Computed values

HSE06 + one-dimensional multiphonon theory run on 4H-SiC (space group P6_3mc, No. 186), H–As complex (H_i–As_Si), Si_h site, net magnetic moment 0 μB at q = +2 and 1 μB at q = +1, not the lowest-energy form but a metastable one at q = +1 (remark: one charge is never the lowest (negative U); the pair isn't bound at some charges; one vibration describes it poorly; such values missed their lab check badly, and real capture can be far faster) finished: hole capture cross section by direct multiphonon emission at 300 K for the defect in charge state +1 = 2.5e-18 cm², hole capture cross section by direct multiphonon emission at 150 K for the defect in charge state +1 = 3.6e-19 cm², hole capture cross section by direct multiphonon emission at 450 K for the defect in charge state +1 = 7.2e-18 cm², C_p (300 K, direct multiphonon capture, defect charge q = +1 before capture) = 2.3e-11 cm³/s, activation energy of the hole capture cross section near 300 K for charge state +1 = 0.07 eV
r2SCAN + one-dimensional multiphonon theory with HSE06 coupling run on monoclinic HfO2, H–Sn complex (H_i–Sn_Hf), spin magnetic moments of 1 and 0 μB in charge states -2 and -3, respectively (remark: one charge is never the lowest (negative U); the pair isn't bound at some charges; such values missed their lab check badly, and real capture can be far faster) finished: electron capture cross-section σ_n at 300 K via direct multiphonon emission, defect charge q = -2 before capture = 2.3e-18 cm²
DD-r2SCAN + one-dimensional multiphonon theory with HSE06 coupling run on diamond cubic Si, Zn–Al complex (Zn_Si–Al_Si), spin magnetic moments of 1 and 0 μB in charge states 0 and -1, respectively (remark: depends on the cell's size; from an extrapolated curve; other routes probably dominate; such values missed their lab check badly, and real capture can be far faster) finished: hole capture cross section by direct multiphonon emission at 300 K for the defect in charge state -1 = 7e-16 cm²
HSE06 + one-dimensional multiphonon theory run on β-Ga2O3 (space group C2/m), Ca on Ga's site, on the Ga site with 6 O neighbours at a mean 2.00 Å, net spin 1 μB at charge 0 and 0 μB at charge -1 (remark: the host also self-traps holes; from an extrapolated curve; near or past the s-wave limit, so it only shows fast capture; such values missed their lab check badly, and real capture can be far faster) finished: hole capture cross section by direct multiphonon emission at 300 K for the defect in charge state -1 = 1.3e-12 cm², hole capture cross section by direct multiphonon emission at 150 K for the defect in charge state -1 = 2.9e-12 cm², hole capture cross section by direct multiphonon emission at 450 K for the defect in charge state -1 = 7.8e-13 cm², C_p (300 K, direct multiphonon capture, defect charge q = -1 before capture) = 7.9e-06 cm³/s, activation energy of the hole capture cross section near 300 K for charge state -1 = -0.03 eV
r2SCAN + one-dimensional multiphonon theory with HSE06 coupling run on α-quartz SiO2, vacancy–Mg complex (Va_O–Mg_Si), total spin moment of 0 μB in the 0 charge state and 1 μB in the -1 charge state, with a metastable structure in the -1 charge state (remark: one vibration describes it poorly; from an extrapolated curve; such values missed their lab check badly, and real capture can be far faster) finished: electron capture cross-section σ_n at 300 K via direct multiphonon emission, defect charge q = 0 before capture = 1e-18 cm²
HSE06 + one-dimensional multiphonon theory run on HfZrO4 (space group Pc), C on O's site, on the O site with 2 Hf + 2 Zr neighbours at a mean 2.19 Å, net spin 1 μB at charge +3 and 0 μB at charge +2 (remark: it has rearranged away from the named sites; other routes probably dominate; such values missed their lab check badly, and real capture can be far faster) finished: electron capture cross-section σ_n at 300 K via direct multiphonon emission, defect charge q = +3 before capture = 9.7e-20 cm², electron capture cross-section σ_n at 150 K via direct multiphonon emission, defect charge q = +3 before capture = 1.8e-20 cm², electron capture cross-section σ_n at 450 K via direct multiphonon emission, defect charge q = +3 before capture = 6.6e-19 cm², C_n (300 K, direct multiphonon capture, defect charge q = +3 before capture) = 8.4e-13 cm³/s, activation energy of the electron capture cross-section near 300 K, charge state +3 = 0.10 eV
DD-r2SCAN + one-dimensional multiphonon theory with HSE06 coupling run on monoclinic ZrO2 (space group P21/c), Mn on Zr's site, net spin 4 μB at charge -1 and 5 μB at charge -2 (remark: from an extrapolated curve; such values missed their lab check badly, and real capture can be far faster) finished: electron capture cross-section σ_n at 300 K via direct multiphonon emission, defect charge q = -1 before capture = 1.1e-20 cm²
HSE06 + one-dimensional multiphonon theory run on α-GaN, vacancy–As complex (Va_N–As_N), total spin moment of 0 μB in the +3 charge state and 1 μB in the +2 charge state, with a metastable structure in the +2 charge state (remark: one charge is never the lowest (negative U); from an extrapolated curve; other routes probably dominate; such values missed their lab check badly, and real capture can be far faster) finished: electron capture cross-section σ_n at 300 K via direct multiphonon emission, defect charge q = +3 before capture = 1.1e-21 cm², electron capture cross-section σ_n at 150 K via direct multiphonon emission, defect charge q = +3 before capture = 2.1e-23 cm², electron capture cross-section σ_n at 450 K via direct multiphonon emission, defect charge q = +3 before capture = 3.2e-20 cm², C_n (300 K, direct multiphonon capture, defect charge q = +3 before capture) = 2.9e-14 cm³/s, activation energy of the electron capture cross-section near 300 K, charge state +3 = 0.19 eV
HSE06 + one-dimensional multiphonon theory run on alpha-Al2O3, substitutional La impurity at the Al site, spin magnetic moments of 1 and 0 μB in charge states +1 and 0, respectively (remark: the carrier changes its orbital on the way; from an extrapolated curve; near or past the s-wave limit, so it only shows fast capture; such values missed their lab check badly, and real capture can be far faster) finished: hole capture cross section by direct multiphonon emission at 300 K for the defect in charge state 0 = 3.3e-14 cm², hole capture cross section by direct multiphonon emission at 150 K for the defect in charge state 0 = 4.9e-14 cm², hole capture cross section by direct multiphonon emission at 450 K for the defect in charge state 0 = 2.5e-14 cm², C_p (300 K, direct multiphonon capture, defect charge q = 0 before capture) = 2.6e-07 cm³/s, activation energy of the hole capture cross section near 300 K for charge state 0 = -0.02 eV
r2SCAN + one-dimensional multiphonon theory with HSE06 coupling run on cubic GaAs, Ta interstitial, spin magnetic moments of 2 and 1 μB in charge states +1 and 0, respectively (remark: the carrier changes its orbital on the way; one charge would lose its carrier to a band; other routes probably dominate; depends on where the coupling is taken; such values missed their lab check badly, and real capture can be far faster) finished: electron capture cross-section σ_n at 300 K via direct multiphonon emission, defect charge q = +1 before capture = 1.5e-19 cm²
HSE06 + one-dimensional multiphonon theory run on ZnGaInO4 (space group P2/m, No. 10), O–Al complex (O_i–Al_Ga), ordered cations, spin moment of 1 μB in the -1 charge state and 0 μB in the -2 charge state, with the -2 state in a metastable geometry (remark: one charge is never the lowest (negative U); the pair isn't bound at some charges; one vibration describes it poorly; such values missed their lab check badly, and real capture can be far faster) finished: electron capture cross-section σ_n at 300 K via direct multiphonon emission, defect charge q = -1 before capture = 1.9e-20 cm², electron capture cross-section σ_n at 150 K via direct multiphonon emission, defect charge q = -1 before capture = 4.4e-24 cm², electron capture cross-section σ_n at 450 K via direct multiphonon emission, defect charge q = -1 before capture = 4.7e-19 cm², C_n (300 K, direct multiphonon capture, defect charge q = -1 before capture) = 4.5e-13 cm³/s, activation energy of the electron capture cross-section near 300 K, charge state -1 = 0.24 eV
DD-r2SCAN + one-dimensional multiphonon theory with HSE06 coupling run on rutile (TiO2), vacant Ti site, total spin moment of 1 μB in the -1 charge state and 0 μB in the -2 charge state, with a metastable structure in the -2 charge state (remark: one charge is never the lowest (negative U); depends on the cell's size; the host also self-traps holes; from an extrapolated curve; near or past the s-wave limit, so it only shows fast capture; such values missed their lab check badly, and real capture can be far faster) finished: hole capture cross section by direct multiphonon emission at 300 K for the defect in charge state -2 = 1.5e-14 cm²